Simulation summary

Compound	Theory	Remark	Activation energy relative to the separately adsorbed reactants [eV]
reaction MoCp2* + H* → Mo(Cp)* + CpH* on Mo(321)	rev-vdW-DF2	this method missed its lab check; the saddle is only one stage's, and another may be higher; the barrier may be far too high, as the path may not begin at the reactant's lowest pose; DFT didn't follow the whole path; the saddle is mainly another motion than the bond's breaking	1.39
CH2CCH2* + O* -> CH2CCH* + OH* on Ru (10-11)	RPBE//rev-vdW-DF2	-	1.20